compound, space group, case, method, calculated E_gap [eV]
HfVPt2Se8, P2/m, spins alternating (010) planes, HSE06+D3(BJ), 0.00